DFT results

crystal  space group  case  functional  remark  result
lanthanum indate (LaInO3)  P21/m  -  r²SCAN  -  wavenumber of the lowest-lying optical phonon at the Brillouin zone centre (negative if imaginary) 84.79 cm^-1
AlIn3N2PAs  Pm  -  r²SCAN  -  density of states N(E) averaged over approximately EF ± 0.4 eV 0.089 states/eV per atom; largest normal-mode wavenumber at the simulation cell's Brillouin-zone center 509.4 cm^-1; mixing enthalpy with respect to Pmm2 In4N2PAs and Pmm2 Al4N2PAs 26.86 meV atom⁻¹
SrPt3Al2  P6/mmm  -  PET-OMat-S (machine-learned potential)  -  E_f -1.02 eV atom⁻¹
Pb5S4Se  C2/m  -  GGA-PBEsol  -  GH 32.23 GPa; Hill-averaged Young's modulus 81.69 GPa; νH 0.267; aggregate compressional wave velocity VP 3.591 km s⁻¹; transverse sound velocity vt of the polycrystalline aggregate 2.023 km s⁻¹
Nb2Mo3N5  P-6m2  -  GGA-PBEsol  -  density ρ 8.850 g/cc; mean nearest-neighbor separation 2.178 Å; a 2.885 Å; c-axis length 14.15 Å; ⟨dNN⟩ (Nb site, 6-fold coordination) 2.201 Å
TaNbMo2C2  P3m1  -  GGA-PBEsol  -  ab-plane ρ × λ 11.97 10⁻¹⁶ Ω m²; ρλ along the c-axis 10.45 10⁻¹⁶ Ω m²; νH 0.258; aggregate compressional wave velocity VP 6.732 km s⁻¹; transverse sound velocity vt of the polycrystalline aggregate 3.843 km s⁻¹; Debye temperature from elastic constants 541.4 K
HfZrB2  P4/mmm  on the lattice of HfZrC2  r²SCAN  -  calculated energy band gap 0.00 eV
In2Ga3As2Sb3  R3m  -  DFT-LDA  -  E_f -0.15 eV atom⁻¹
Al3AsSb2  I-4m2  +3% uniaxial strain along [001]  r²SCAN  without LO-TO splitting  highest optical phonon frequency at Γ 357 cm^-1
Zn2Cd4Te5Se  Cm  -  BLYP  -  conduction-band effective mass 0.06 m_0
ScNbV2P2  I4mm  -  DFT-LDA  -  density of states N(E) averaged over approximately EF ± 0.2 eV 0.634 states/eV per atom
MnNi4  I4/m  -  MACE-MPA-0 (machine-learned potential)  -  incompressibility 171 GPa
PdIr2Si2  P-3m1  -  DFT-LDA  -  calculated energy band gap 0.00 eV
AlSeCl7  P1  4 GPa  MACE-MPA-0+D3(BJ) (machine-learned potential)  without LO-TO splitting  highest optical phonon frequency at Γ 530 cm^-1
zircon-type lutetium orthovanadate  -  uniaxially strained by -1.2% along [001]  r²SCAN  -  energy difference ΔE with respect to the unstrained lattice 1.619 meV atom⁻¹; uniaxial normal stress (compression negative) -3.427 GPa
Tl2O2ClBr  Pmm2  -  HSE06+D3(BJ)  -  calculated energy band gap 1.69 eV